Computed values

## intermediate of the gas-phase abstraction RuCl2(CO)3 + H → RuCl(CO)3 + HCl, doublet, with both the old and the new bonds, off the path
ωB97X-D3(BJ) results
r(Ru–Cl) of the scissile bond: 2.53 Å
MBO(Ru–Cl) for the bond broken during the reaction: 0.43
d(H–Cl) for the bond formed by the reaction: 1.34 Å
MBO(H–Cl) for the bond formed during the reaction: 0.80

## product complex for the gas-phase ligand-exchange reaction RuCl4 + AlH3 → RuHCl3 + AlH2Cl, singlet state
ωB97X-D3(BJ) results
r(Ru–Cl) of the scissile bond: 4.17 Å
MBO(Ru–Cl) for the bond broken during the reaction: 0.00
r(Al–H) of the scissile bond: 3.29 Å
MBO(Al–H) for the bond broken during the reaction: 0.00
d(Ru–H) for the bond formed by the reaction: 1.52 Å
MBO(Ru–H) for the bond formed during the reaction: 0.83

## the gas-phase reaction Ru(C2H5)Cp(CO)2 + SiCl(OSiH3)3 → RuCpCl(CO)2 + Si(OSiH3)3(CH2CH3), second reactant: a molecular model of a chloride; surface modeled: silica
ωB97X-D3(BJ) results
new Ru–Cl bond length in the first product: 2.37 Å
Mayer bond index for the Ru-Cl bond formed in the first product: 0.89
partial atomic charge (Hirshfeld) on Ru in product 1: 0.33 e
newly formed Si–C bond distance in product 2: 1.84 Å
second-product Mayer bond order for the newly created Si–C bond: 1.16
partial atomic charge (Hirshfeld) of the reaction-center Si in product 2: 0.56 e

## gaseous RuCl(CO)3⁺, singlet, cation of: tricarbonylchlororuthenium
ωB97X-D3(BJ) results
d(Ru–Cl): 2.196 Å
smallest ruthenium–carbon internuclear separation (central atom to ligand): 1.869 Å
maximum Ru–C distance (central atom to ligand): 1.972 Å
C–Ru–C angle: 90 degrees
C-Ru-Cl bond angle (min.): 103 degrees
largest C–Ru–Cl bond angle: 161 degrees